DFT results

## Ni2PdAl [P4/mmm]
DFT-PBEsol results
density: 8.624 g/cm³
average nearest-neighbor distance: 2.557 Å
length of lattice vector a: 3.616 Å
c lattice constant: 3.694 Å
⟨d⟩ from the Ni site to its 12 NNs: 2.575 Å

## Au [Fm-3m], +2.4% uniaxial strain along [110]
DFT (r2SCAN) results
density: 18.63 g/cm³
d<sub>max</sub> from Au to its first coordination shell: 2.988 Å
experiment: unstrained Au (fcc, Fm-3m): density 19.29 g/cm³ (293 K)

## NaHoO<sub>2</sub> [#166]
DFT-PBEsol results
density: 6.745 g/cm³
average nearest-neighbor distance: 2.329 Å
length of lattice vector a: 3.374 Å
c lattice constant: 16.47 Å
⟨d⟩ from the O site to its 6 NNs: 2.389 Å

## TaNbMn [#74], alternating spin-up and spin-down (110) planes
DFT-PBEsol results
density: 11.79 g/cm³
average nearest-neighbor distance: 2.607 Å